First-principles data

Crystal & Symmetry & System & Functional & Remark & Result \\
\hline
alpha-Al2O3 & R-3c, rhombohedral & calcium–silicon defect pair (CaAl–SiAl), charge -2, atom: Si with 3 O at 1.67 to 1.74 Å, part of the defect & HSE06 ΔSCF on r2SCAN geometries & such values missed their lab check; the frozen core may make Si's shifts 10 to 20% too large & Si 2p core-level shift with respect to Si_Al in the +1 charge state -3.81 eV \\
gas-phase conversion of SiCl3OH to SiCl2(OH)2 via protonolysis by H2O with release of HCl & - & - & transition-state theory with Eckart tunneling on r2SCAN-D4//ωB97X-D3(BJ) & the same calculation in ωB97M-V missed its lab check on rates; part of the path wasn't followed, so the barrier may be higher & log10 of the high-pressure-limit rate constant (cm³ molecule⁻¹ s⁻¹) at 100 °C -22.9; log10 of the high-pressure-limit rate constant (cm³ molecule⁻¹ s⁻¹) at 200 °C -21.1; log10 of the high-pressure-limit rate constant (cm³ molecule⁻¹ s⁻¹) at 300 °C -19.8; log10 of the high-pressure-limit rate constant (cm³ molecule⁻¹ s⁻¹) at 400 °C -19.0 \\
As_Si substituent at a Si dangling-bond site with three N back-bonds near the Si3N4/polar-GaN interfaces & - & amorphous Si3N4 on GaN(000-1) (N face), interface no. 2, 5.1 Å from the interface into the Si3N4 & HISS & one site in one model; shallow levels aren't counted & stable defect charge at EF − EV = 0, with EV that of GaN 0.00 e; equilibrium charge state with EF at the conduction band edge of GaN -2 e \\
hcp Ru(0001) / OsAl(110) (CsCl type) junction & - & bottom layer first, 10 lower to 5 upper surface cells, strain at most 2.4%, close-packed rows parallel & LAK + Landauer transport & the same calculation in r2SCAN missed its lab check on sharp joins of pure metals; an idealized interface & ASR (area-specific resistance) 1.08 fΩ m²; ⟨R⟩ for electrons impinging from the bottom Ru lead 66.0 %; mean electron reflection probability for incidence from the upper OsAl 57.5 %; Landauer conductance divided by cross-sectional area 0.5727 ×10¹⁵ S/m² \\
amorphous In-Ga oxide (In:Ga = 1:5) & - & In atom (bonded to 5 O; to 4 O without the defect; 3.83 Å from the defect) at interstitial H (charge -1; as H on metal; nearest metals Ga at 1.5 Å, In at 2.5 Å, Ga at 2.8 Å, Ga at 2.9 Å and Ga at 3.2 Å) & r2SCAN meta-GGA & such values missed their lab check, which had only other elements; a learned potential made the glass; usually not the lowest form at this charge & ¹¹⁵In NMR quadrupolar coupling parameter C_Q -188 MHz; quadrupolar asymmetry parameter ηQ 0.34 \\
short-circuited TiN(111)/HfO2(001)/TiN(111) capacitor with a polar Pca2_1 film and Ti-terminated electrodes & - & 8 cation planes thick, rock-salt TiN strained to fit the film, abrupt single-domain model, polarization counted from cubic fluorite, with 1 O removed for each outermost cation at its top interface, at the bottom electrode & r2SCAN+rVV10 & this method missed its lab check; includes any change in the interface's bonding & screening length λ_eff -0.023 Å \\
diamond cubic Si & - & zinc–hydrogen defect pair (Zn_Si–H_i), lowest-energy configuration for each charge state & HSE06 hybrid DFT & - & thermodynamic transition level ε(0/-1) relative to the valence band maximum at a hydrostatic volumetric strain of -1.5% 0.272 eV; thermodynamic transition level ε(0/-1) relative to the valence band maximum at a hydrostatic volumetric strain of +1.5% 0.286 eV; thermodynamic transition level (0/-1) relative to the valence band maximum, uniaxial stress along [110] giving -1% strain, energetically preferred orientation 0.234 eV; thermodynamic transition level (0/-1) relative to the valence band maximum, uniaxial stress along [110] giving +1% strain, energetically preferred orientation 0.263 eV \\
OH⁻ attack on the Si-O bond of Si(OH)3-OH in water & - & no extra explicit H2O, [etchant] = 1 M, associative mechanism & DLPNO-CCSD(T)/CBS//B3LYP-D4 plus ωB97M-V/SMD solvation & this method missed its lab check; the change with temperature is unreliable; with so few waters the barrier may be far off & log10 k (Eyring, per bond, k in s⁻¹, 80 °C, 1 M etchant) 4.0 \\
elementary step Rh(acac)* + H* → Rh* + Hacac* on the Rh(100) surface & - & Hacac: acetylacetone (enol), acac: acetylacetonate & harmonic transition-state theory on RPBE//rev-vdW-DF2 & - & log10 of the site-normalized forward rate constant in s⁻¹ at unit coverages, 200 °C 1.7; log10 of the site-normalized forward rate constant in s⁻¹ at unit coverages, 300 °C 3.7; log10 of the site-normalized forward rate constant in s⁻¹ at unit coverages, 400 °C 5.1; log10 of the reverse rate coefficient in s⁻¹ per surface site at 300 °C, for unit coverages of the reacting species 5.1 \\
rutile GeO2 & - & zinc on the germanium site (ZnGe), charge +1, spin 3/2, about C2h symmetry, nucleus: O with 2 Ge at 1.84 to 1.89 Å and 1 Zn at 1.95 Å, 2.53 Å from the atom with the most spin, mean of 2 alike & r2SCAN on HSE06 geometries & - & CQ(¹⁷O) 8.54 MHz; spin density integrated over the atom's Voronoi cell 0.207 electrons \\
reactant complex of the gas-phase protolysis MoH2(EtCp)2 + CH3OH → MoH(CH3O)(EtCp)2 + H2 & - & in the singlet electronic state & PW6B95-D3(BJ)//ωB97X-D3(BJ) & not checked against measurements & H(298 K) − ΣH(free reactants, 298 K) -29.0 kJ/mol \\
H interstitial close to the Si(001)/HfO2 interface & - & 0.1 Å into the amorphous HfO2 from interface 2, the lower (001) face of Si against HfO2, bonded to 2 Si at charge +1, bonded to 1 Si at charge -1 & TASK & one site in one model; its rebonding leaves an atom further out short of a bond; the same calculation in HSE06 missed its lab check & Hubbard U of the defect level, U_eff, with q = 0 as the middle charge state -0.17 eV \\